## tetradymite-type Sb2SeTe2 in #166, two-dimensional (2D) nanosheet, 3-layer-thick film
RPBE+D3(BJ) results
effective mass of electrons: 0.09 m_0

## trigonal Al2Ga2Te2SeS in #156
LDA results
effective mass of electrons: 0.15 m_0

## rhombohedral tungsten disulfide, two-dimensional (2D) nanosheet, thickness 1 layer
r2SCAN+D3(BJ) results
effective mass of electrons: 0.30 m_0

## orthorhombic antimony telluride (Sb2Te3) in #62
LDA results
effective mass of electrons: 0.17 m_0